Simulation summary

- orthorhombic Co2P: PBEsol (remark: doubtful) density of electronic states g(E) within roughly 0.4 eV on either side of the Fermi level 0.926 states/eV per atom
- Cd2STe(11-20) surface [R3m, no. 160], d_slab = 4.4 Å: LDA electron affinity χ 3.69 eV
- insizwaite (Bi2Pt): PBEsol unit-cell edge length a 6.715 Å, ρ 13.45 g/cm3, mean nearest-neighbour distance 2.774 Å, shortest interatomic distance 2.774 Å; vs experimental value: a = 6.702 Å (pyrite), density 13.526 g/cm³ (pyrite, 298 K)
- rutile WO2, N_O defect, with 25% nitrogen: PBEsol density of electronic states g(E) within roughly 0.4 eV on either side of the Fermi level 0.427 states/eV per atom
- VNb2HfC4 [R3m, no. 160]: r2SCAN cell volume per atom 11.0 Å³/atom
- diamond cubic Sn(111) surface, d_slab = 3.8 Å, hydrogen termination: PBEsol ionisation energy 4.92 eV
- MoSi4C5 [R3m, no. 160], N_C defect (site 1 of 5), with 6.67% nitrogen: r2SCAN (remark: doubtful: the average over energy may be far from the value at the Fermi level itself, and can even change the other way) density of electronic states g(E) within roughly 0.4 eV on either side of the Fermi level 0.188 states/eV per atom
- GeSiO4 [Cmmm, no. 65], F_O defect (next to 2 Ge and 1 Si), 1 in every 16 substituted: revTPSS (remark: doubtful: it includes the strain energy of another functional's geometry) ΔE_sub 2.17 eV
- In3NPAs [Cm]: HSE06+D3(BJ) calculated electronic band gap 0.00 eV
- NiCo2Si6(100) surface [I4/mmm, no. 139], d_slab = 3.8 Å: PBEsol (remark: doubtful: it includes the strain energy of another functional's geometry) specific surface energy 1.80 J/m²
- A-type Y2O3(0001) surface, d_slab = 17.7 Å: LDA specific surface energy 1.12 J/m²; vs experimental value: Y2O3 (cubic, Ia-3): mean surface energy 1.66 J/m² (surface enthalpy)
- Ni9PtFe2 [P4/mmm, no. 123]: PBEsol heat of formation -0.07 eV atom⁻¹
- AlVLi2O4(100) surface [Pmmn, no. 59], d_slab = 6.0 Å: PBEsol calculated electronic band gap 0.19 eV
- Cs2NaScF6 [Fm-3m], (110) surface, 12.1 Å film: SevenNet-l3i5+D3(BJ) (machine-learned potential) specific surface energy 0.50 J/m²
- BiSbSeTe2, sheet: HSE06 calculated largest gap near EF 1.047 eV, calculated gap between the highest occupied and lowest unoccupied levels 1.047 eV
- Al3NiCoIr [P4mm, no. 99], neutral V_Ni defect, 24 atoms per supercell: PBE density of electronic states g(E) within roughly 0.4 eV on either side of the Fermi level 0.374 states/eV per atom, spin polarisation near the Fermi level 10.69 %, total magnetization of the cell 1.618 Bohr magnetons, maximum spin magnetic moment on a single atom 0.466 Bohr magnetons